Relaxed structures from a DFT study of interstitial Be at the As core of the 90° Shockley partial in GaAs (F-43m)

They can include metastable forms and reference structures, such as a clean host or a free molecule. Learned potentials proposed many of the starting structures, and made any amorphous part.

The defect in the dipole's cell (As288BeGa288), relaxed in r2SCAN:
577
Lattice="19.6274 -19.6999 0.0151 21.968 19.6999 -0.0305 0 0 16.0337" pbc="T T T"
As 20.436 -16.83 0.022
Ga 22.726 -16.003 0.018
As 15.683 -13.533 0.02
As 22.619 -13.549 0.011
Ga 18.005 -12.711 0.019
As 10.983 -10.262 0.028
As 17.968 -10.251 0.012
Ga 20.287 -9.435 0.007
As 20.316 -6.976 0.004
Ga 29.433 -6.287 -0.002
Ga 22.631 -6.155 -0.002
Ga 8.598 -6.119 0.022
Ga 15.7 -6.14 0.002
As 29.41 -3.868 -0.006
As 8.507 -3.662 0.023
Ga 31.664 -3.095 0.049
Ga 3.818 -2.867 0.023
Ga 18.183 -2.866 -0.003
As 18.526 -0.421 -0.004
Ga 1.124 0.414 0.035
As 35.449 2.833 0.012
As 21.139 2.872 -0.01
Ga 23.471 3.706 -0.013
Ga 37.764 3.71 0.004
Ga 16.64 3.758 -0.004
As 30.606 6.09 0.023
As 16.71 6.195 0
As 23.583 6.161 -0.007
Ga 32.944 6.945 0.01
Ga 19.004 6.995 -0.007
Ga 25.914 6.972 -0.002
As 19.025 9.442 -0.003
As 25.949 9.433 -0.002
Ga 14.423 10.222 0.018
Ga 21.323 10.267 -0.007
Ga 28.276 10.256 0.011
As 14.404 12.676 0.033
As 21.285 12.722 -0.007
As 28.25 12.721 -0.002
Ga 16.696 13.478 -0.011
Ga 23.589 13.544 -0.008
As 23.481 15.998 -0.012
Ga 18.864 16.815 -0.016
As 3.463 -0.416 0.087
Ga 7.916 0.397 0.062
Ga 30.591 3.6 0.061
As 31.585 -0.666 0.208
Ga 13.886 0.622 0.268
Ga 11.644 0.612 1.305
Be 33.078 -1.343 1.573
Ga 12.178 -6.052 1.947
As 12.24 -3.57 1.855
Ga 24.309 0.424 1.926
As 10.972 2.934 1.896
Ga 8.713 7.02 1.944
As 16.99 -16.817 2.03
Ga 19.294 -15.987 2.028
As 19.174 -13.535 2.02
As 26.054 -13.501 1.989
Ga 14.475 -12.752 2.027
Ga 21.478 -12.718 2.014
As 14.466 -10.268 2.015
As 21.434 -10.263 2.009
As 28.316 -10.244 1.982
Ga 30.63 -9.487 1.995
Ga 9.819 -9.394 2.034
Ga 16.8 -9.435 2.018
Ga 23.734 -9.439 2.006
As 16.835 -6.966 2.02
As 23.751 -6.988 2.004
As 30.612 -7.045 1.993
As 9.829 -6.902 2.021
Ga 19.17 -6.152 2.011
Ga 26.052 -6.184 1.996
As 5.031 -3.672 2.034
As 19.296 -3.692 2.014
As 26.128 -3.728 1.996
Ga 21.63 -2.858 1.996
Ga 28.423 -2.933 2.003
Ga 35.281 -2.947 2.045
Ga 14.68 -2.808 1.979
As 28.663 -0.47 1.983
As 34.972 -0.524 2.022
As 21.956 -0.41 1.979
Ga 17.493 0.415 2.026
Ga 39.299 0.43 1.994
As 4.247 2.873 2.007
As 17.714 2.874 1.999
As 24.633 2.87 1.981
Ga 34.183 3.541 2.03
Ga 20.017 3.701 1.998
Ga 27.009 3.66 1.988
Ga 6.5 3.756 1.964
Ga 13.214 3.823 1.966
As 27.09 6.131 1.995
As 34.107 6.051 2.009
As 13.271 6.244 1.995
As 20.128 6.157 1.997
Ga 29.44 6.933 2.033
Ga 15.573 6.996 2.003
Ga 22.436 6.988 1.997
As 15.58 9.437 2.013
As 22.474 9.446 1.999
As 29.465 9.423 2.013
Ga 17.874 10.245 2.002
Ga 24.789 10.271 2
As 17.838 12.693 2.003
As 24.764 12.732 1.999
Ga 20.124 13.531 1.999
Ga 27.083 13.568 2.005
As 20.01 15.984 1.995
Ga 22.294 16.818 1.991
As 21.982 19.274 1.998
Ga 32.894 -6.228 2.056
As 32.872 -3.67 2.149
Ga 7.351 -2.793 2.069
As 15.206 -0.398 2.057
Ga 4.662 0.424 2.074
As 31.722 2.729 2.102
As 7.043 -0.339 2.208
Ga 30.934 0.387 2.37
As 11.756 -0.361 3.632
Ga 11.191 -2.75 3.915
Ga 27.569 0.407 3.941
Ga 9.862 3.804 3.925
As 9.851 6.237 3.94
As 20.447 -16.824 4.032
Ga 22.739 -15.996 4.029
As 15.691 -13.534 4.028
As 22.624 -13.544 4.018
Ga 18.011 -12.712 4.023
Ga 24.915 -12.722 4.008
As 10.982 -10.27 4.03
As 17.973 -10.256 4.018
As 24.867 -10.275 4.005
Ga 27.162 -9.476 3.992
Ga 13.304 -9.391 4.01
Ga 20.289 -9.44 4.013
As 20.318 -6.983 4.011
As 27.156 -7.042 3.995
As 13.321 -6.902 3.986
Ga 29.463 -6.323 4.002
Ga 22.627 -6.156 4.006
Ga 15.676 -6.11 4.022
Ga 8.675 -6.004 4.031
As 29.459 -3.909 3.975
As 22.737 -3.702 4.002
As 15.771 -3.643 4.029
As 8.702 -3.496 4.036
Ga 3.793 -2.878 4.027
Ga 25.045 -2.881 3.998
Ga 18.151 -2.847 4.014
As 3.459 -0.422 4.027
As 25.287 -0.427 3.986
As 38.243 -0.417 4.022
Ga 1.145 0.422 4.013
Ga 14.053 0.398 4.045
Ga 20.855 0.423 4.016
Ga 35.931 0.425 4.033
As 28.139 2.82 4.02
As 35.46 2.849 4.031
As 14.285 2.873 3.953
As 21.15 2.874 3.998
As 7.579 2.999 3.993
Ga 16.578 3.69 3.996
Ga 23.482 3.704 3.988
Ga 37.779 3.712 4.003
As 16.68 6.147 4.003
As 23.595 6.165 3.995
Ga 32.944 6.934 4.013
Ga 12.14 7.023 3.997
Ga 18.981 6.965 4
Ga 25.926 6.987 3.994
As 19.012 9.418 4.003
As 12.131 9.454 4.001
As 25.971 9.456 3.999
Ga 14.428 10.236 4.009
Ga 21.311 10.252 4.003
Ga 28.303 10.297 4.008
As 14.412 12.686 4.037
As 21.276 12.708 4.003
As 28.309 12.782 4.002
Ga 16.708 13.475 4.023
Ga 23.579 13.533 4.002
As 23.464 15.987 3.998
Ga 18.89 16.821 4.016
As 36.274 -3.785 4.078
As 18.51 -0.403 4.071
Ga 30.578 3.581 4.102
As 30.6 6.075 4.06
Ga 31.655 -2.997 4.224
Ga 8.078 0.61 4.293
As 31.149 -0.607 4.724
Ga 10.315 0.601 5.33
As 28.846 -0.614 5.752
As 10.945 2.926 5.906
As 16.984 -16.819 6.046
Ga 19.291 -15.989 6.039
As 19.172 -13.535 6.031
As 26.048 -13.503 6.026
Ga 14.515 -12.7 6.029
Ga 21.479 -12.719 6.025
As 21.434 -10.264 6.019
As 28.309 -10.257 5.996
As 14.485 -10.233 6.012
Ga 30.609 -9.478 6.022
Ga 9.819 -9.397 6.032
Ga 16.816 -9.422 6.02
Ga 23.735 -9.441 6.008
As 16.848 -6.964 6.012
As 23.753 -6.991 6.008
As 30.603 -7.047 6.025
As 9.828 -6.905 6.032
Ga 19.179 -6.151 6.013
Ga 26.057 -6.2 6.002
Ga 12.174 -6.053 6.01
As 26.126 -3.754 5.998
As 5.005 -3.701 6.023
As 19.301 -3.696 6.008
As 12.227 -3.566 6.007
Ga 28.426 -3.017 5.967
Ga 21.632 -2.864 6.008
Ga 35.094 -2.931 6.037
Ga 7.311 -2.813 6.02
As 34.824 -0.472 5.97
As 21.952 -0.416 6.018
Ga 24.258 0.444 6.003
Ga 39.356 0.434 6.011
As 4.24 2.876 6.022
As 17.692 2.87 6.006
As 24.612 2.885 6.003
Ga 13.234 3.717 5.967
Ga 20.01 3.69 5.999
Ga 26.971 3.704 5.993
Ga 34.259 3.691 6.049
Ga 6.504 3.756 6.023
As 13.259 6.169 5.984
As 20.122 6.15 6.004
As 27.075 6.162 6.008
As 34.162 6.152 6.019
Ga 8.712 7.003 5.961
Ga 15.551 6.978 6.001
Ga 22.434 6.977 6
Ga 29.424 6.963 6.035
As 15.568 9.427 6.012
As 22.47 9.435 6.005
As 29.459 9.442 6.018
Ga 17.872 10.221 6.01
Ga 24.786 10.256 6.004
As 17.848 12.664 6.018
As 24.755 12.714 6.004
Ga 20.129 13.526 6.012
Ga 27.071 13.545 6.001
As 20.033 15.98 6.018
Ga 22.313 16.823 6.014
As 22.049 19.287 6.016
Ga 32.893 -6.268 6.072
As 32.873 -3.836 6.133
Ga 14.635 -2.779 6.056
As 6.76 -0.402 6.099
Ga 4.481 0.413 6.067
Ga 17.316 0.424 6.068
As 31.924 2.829 6.13
As 14.925 -0.329 6.196
Ga 32.579 0.453 6.414
As 10.204 -0.388 7.637
Ga 10.816 -2.775 7.915
As 25.477 -0.418 7.924
Ga 27.862 0.427 7.871
Ga 35.939 0.382 7.943
Ga 9.876 3.771 7.926
As 20.447 -16.824 8.046
Ga 22.735 -15.994 8.039
As 15.685 -13.529 8.038
As 22.63 -13.537 8.029
Ga 18.007 -12.708 8.036
Ga 24.911 -12.678 8.018
As 10.981 -10.253 8.042
As 17.97 -10.248 8.029
As 24.879 -10.234 8.014
Ga 13.314 -9.415 8.02
Ga 20.29 -9.433 8.023
Ga 27.182 -9.437 8
As 20.319 -6.974 8.021
As 27.198 -6.989 8.007
As 13.352 -6.943 7.994
Ga 22.636 -6.152 8.013
Ga 29.501 -6.199 8.022
Ga 8.598 -6.117 8.037
Ga 15.698 -6.138 8.019
As 36.238 -3.789 8.02
As 8.507 -3.661 8.039
As 15.822 -3.682 8.013
As 22.754 -3.691 8.009
As 29.559 -3.742 8.008
Ga 3.824 -2.869 8.046
Ga 18.177 -2.864 8.016
Ga 25.072 -2.862 7.995
As 18.518 -0.419 8.017
As 38.245 -0.432 8.002
Ga 20.833 0.427 8.003
As 35.458 2.824 8.039
As 7.634 2.878 8.003
As 21.136 2.875 8.009
As 28.181 2.861 7.969
As 14.36 3.003 8.004
Ga 23.467 3.711 8.005
Ga 37.77 3.713 8.025
Ga 16.638 3.761 8.009
As 30.603 6.107 8.036
As 9.843 6.205 7.959
As 16.707 6.199 8.008
As 23.58 6.165 8.011
Ga 12.139 6.981 7.986
Ga 19.004 6.993 8.011
Ga 25.911 6.977 8.015
Ga 32.942 6.958 8.02
As 12.134 9.413 7.993
As 19.024 9.439 8.019
As 25.948 9.436 8.015
Ga 14.428 10.212 8.026
Ga 21.323 10.263 8.012
Ga 28.275 10.258 8.023
As 21.287 12.716 8.017
As 28.25 12.722 8.013
Ga 16.69 13.47 8.009
Ga 23.591 13.54 8.014
As 23.488 15.994 8.016
Ga 18.863 16.804 8.014
As 3.483 -0.417 8.119
Ga 1.155 0.42 8.08
Ga 7.916 0.397 8.079
Ga 30.589 3.623 8.077
As 14.404 12.651 8.058
Ga 31.868 -3.005 8.194
Ga 13.886 0.621 8.284
As 32.435 -0.621 8.696
Ga 11.644 0.61 9.321
As 34.704 -0.607 9.807
As 12.239 -3.568 9.872
As 28.753 -0.47 9.922
Ga 24.315 0.429 9.944
As 10.972 2.932 9.912
As 16.993 -16.817 10.048
Ga 19.297 -15.984 10.047
As 19.175 -13.532 10.037
As 26.049 -13.507 10.006
Ga 14.474 -12.743 10.041
Ga 21.48 -12.714 10.031
As 14.466 -10.261 10.031
As 21.439 -10.259 10.025
As 28.304 -10.26 9.999
Ga 30.612 -9.512 10.007
Ga 9.818 -9.389 10.049
Ga 16.801 -9.432 10.034
Ga 23.739 -9.433 10.021
As 30.601 -7.085 10.009
As 16.836 -6.964 10.036
As 23.762 -6.981 10.016
As 9.83 -6.898 10.037
Ga 19.171 -6.151 10.026
Ga 26.065 -6.173 10.006
Ga 12.178 -6.049 9.964
As 19.296 -3.69 10.029
As 26.153 -3.717 9.999
Ga 35.105 -3.024 10.032
Ga 21.63 -2.856 10.009
Ga 28.456 -2.929 10.003
Ga 14.679 -2.807 9.997
As 21.96 -0.408 9.996
Ga 17.49 0.419 10.046
Ga 39.285 0.43 10.021
As 4.247 2.87 10.027
As 17.711 2.878 10.016
As 24.633 2.874 9.996
Ga 34.157 3.571 10.029
Ga 20.015 3.703 10.017
Ga 27.007 3.668 10.006
Ga 6.499 3.753 9.982
Ga 13.213 3.821 9.982
As 27.089 6.138 10.012
As 34.103 6.072 10.018
As 13.272 6.239 10.011
As 20.126 6.157 10.017
Ga 29.436 6.947 10.047
Ga 8.705 7.008 9.959
Ga 15.574 6.989 10.017
Ga 22.435 6.988 10.017
As 15.58 9.425 10.027
As 22.474 9.445 10.019
As 29.464 9.432 10.028
Ga 17.87 10.245 10.023
Ga 24.79 10.269 10.02
As 17.83 12.694 10.027
As 24.767 12.728 10.02
Ga 20.119 13.525 10.019
Ga 27.086 13.565 10.024
As 20.008 15.978 10.019
Ga 22.291 16.817 10.014
As 21.972 19.273 10.024
Ga 32.885 -6.307 10.104
As 5.037 -3.675 10.055
Ga 7.355 -2.794 10.088
As 15.205 -0.396 10.077
Ga 4.674 0.423 10.101
As 31.702 2.775 10.125
As 32.856 -3.88 10.207
As 7.051 -0.34 10.229
Ga 31.001 0.402 10.377
As 11.755 -0.361 11.651
Ga 11.192 -2.75 11.934
Ga 27.643 0.393 11.908
Ga 9.862 3.798 11.942
As 20.448 -16.825 12.049
Ga 22.739 -15.997 12.047
As 15.679 -13.543 12.04
As 22.621 -13.546 12.035
Ga 18.002 -12.719 12.038
Ga 24.911 -12.725 12.025
As 10.983 -10.262 12.047
As 17.969 -10.26 12.033
As 24.861 -10.279 12.022
Ga 27.155 -9.482 12.008
Ga 13.305 -9.387 12.027
Ga 20.287 -9.442 12.028
As 20.319 -6.984 12.024
As 27.147 -7.048 12.01
As 13.322 -6.898 12.003
Ga 29.454 -6.337 12.007
Ga 22.629 -6.155 12.016
Ga 15.678 -6.107 12.039
As 29.448 -3.923 11.988
As 22.743 -3.699 12.009
As 15.773 -3.641 12.047
Ga 3.794 -2.879 12.045
Ga 25.053 -2.875 11.997
Ga 18.153 -2.845 12.031
As 3.455 -0.424 12.045
As 25.337 -0.423 11.981
As 38.087 -0.429 11.964
Ga 1.138 0.42 12.031
Ga 20.861 0.423 12.034
Ga 35.705 0.413 11.963
As 28.147 2.822 12.029
As 14.285 2.874 11.972
As 21.152 2.873 12.015
As 35.421 2.857 12.022
As 7.579 2.995 12.01
Ga 16.577 3.691 12.016
Ga 23.484 3.703 12.007
Ga 37.76 3.7 12.009
As 16.678 6.148 12.023
As 9.848 6.229 11.955
As 23.596 6.164 12.014
Ga 32.942 6.946 12.028
Ga 12.137 7.014 12.012
Ga 18.979 6.965 12.019
Ga 25.928 6.985 12.015
As 12.127 9.44 12.014
As 19.01 9.418 12.021
As 25.972 9.454 12.019
Ga 14.436 10.193 12.039
Ga 21.309 10.252 12.022
Ga 28.304 10.297 12.028
As 21.275 12.707 12.022
As 28.311 12.781 12.022
Ga 16.681 13.492 12.037
Ga 23.578 13.531 12.019
As 23.466 15.985 12.015
Ga 18.847 16.819 12.015
Ga 8.677 -6.005 12.05
As 36.222 -3.755 12.067
As 8.705 -3.498 12.056
As 18.514 -0.401 12.088
Ga 14.051 0.399 12.064
Ga 30.565 3.621 12.117
As 30.595 6.103 12.077
As 14.418 12.62 12.069
Ga 31.658 -3.037 12.183
Ga 8.081 0.608 12.315
As 31.146 -0.632 12.639
Ga 10.317 0.601 13.351
As 28.862 -0.632 13.755
As 10.945 2.926 13.925
As 16.966 -16.823 14.048
Ga 19.279 -15.997 14.049
As 19.162 -13.542 14.046
As 26.044 -13.509 14.042
Ga 14.514 -12.7 14.044
Ga 21.47 -12.726 14.041
As 21.426 -10.27 14.035
As 28.302 -10.268 14.011
As 14.486 -10.233 14.028
Ga 30.603 -9.492 14.03
Ga 16.816 -9.423 14.036
Ga 23.726 -9.448 14.023
As 30.585 -7.066 14.036
As 16.85 -6.964 14.028
As 23.74 -6.998 14.022
Ga 19.182 -6.151 14.028
Ga 26.042 -6.207 14.013
Ga 12.175 -6.053 14.028
As 26.101 -3.759 14.007
As 5.006 -3.703 14.04
As 19.307 -3.695 14.022
As 12.228 -3.566 14.025
Ga 28.4 -3.035 13.968
Ga 21.641 -2.864 14.019
Ga 7.312 -2.814 14.038
As 34.767 -0.464 14.016
As 21.975 -0.417 14.027
Ga 24.291 0.435 14.004
Ga 39.26 0.422 13.979
As 4.239 2.873 14.039
As 17.693 2.87 14.024
As 24.619 2.879 14.018
Ga 13.234 3.718 13.986
Ga 20.01 3.689 14.016
Ga 26.978 3.691 14.009
Ga 6.503 3.752 14.039
As 20.122 6.149 14.021
As 13.258 6.169 14.003
As 27.079 6.153 14.026
As 34.16 6.158 14.033
Ga 8.709 6.995 13.975
Ga 15.553 6.969 14.03
Ga 22.434 6.976 14.018
As 15.571 9.415 14.048
As 22.47 9.434 14.023
As 29.459 9.444 14.04
Ga 17.868 10.228 14.025
Ga 24.787 10.254 14.022
As 17.84 12.675 14.025
As 24.755 12.713 14.021
Ga 20.121 13.533 14.023
Ga 27.071 13.543 14.019
As 20.016 15.99 14.015
Ga 22.299 16.827 14.016
As 21.986 19.285 14.001
Ga 9.82 -9.399 14.053
As 9.83 -6.907 14.051
Ga 32.878 -6.295 14.067
As 32.842 -3.868 14.121
Ga 35.051 -2.924 14.054
Ga 14.637 -2.779 14.074
As 6.759 -0.404 14.117
Ga 4.481 0.411 14.081
Ga 17.317 0.424 14.085
As 31.91 2.847 14.121
Ga 34.241 3.699 14.055
Ga 29.424 6.966 14.061
As 14.926 -0.328 14.214
Ga 32.518 0.465 14.315
As 10.204 -0.389 15.657
Ga 10.817 -2.776 15.933
As 25.483 -0.426 15.946
Ga 27.88 0.401 15.893
Ga 9.877 3.773 15.944
Ga 24.899 -12.696 16.034
As 24.857 -10.258 16.031
Ga 27.156 -9.475 16.015
Ga 13.314 -9.419 16.038
As 27.141 -7.041 16.023
As 13.353 -6.946 16.011
As 36.24 -3.781 16.017
As 15.826 -3.683 16.029
As 22.749 -3.695 16.027
Ga 25.066 -2.866 16.014
As 38.222 -0.424 16.009
Ga 20.844 0.423 16.011
Ga 35.906 0.396 15.999
As 28.185 2.842 15.989
As 7.635 2.879 16.02
As 14.36 3.004 16.022
As 9.843 6.209 15.976
Ga 12.139 6.985 16.005
As 12.132 9.42 16.01
